Calculated properties

Q: What does r2SCAN meta-GGA give for interstitial Si in C-type Y2O3?
A: The nearest-neighbor Si-O distance (charge state +4) is 1.64 Å, the nearest-neighbor Si-O distance (charge state +2) is 1.72 Å, the nearest-neighbor Si-O distance (charge state 0) is 1.74 Å, the nearest-neighbor Si-O distance (charge state -1) is 1.75 Å and the nearest-neighbor Si-O distance (charge state -2) is 1.75 Å.